Computed values

We ran r2SCAN meta-GGA on Pt (#225) (in tension along [110], other stresses relaxed) (remark: a lower, probably false magnetic state was set aside) and found that its length of the most stretched Pt–Pt bond at 3.8% tensile strain is 2.890 Å and its length of the most stretched Pt–Pt bond at 5% tensile strain is 2.925 Å.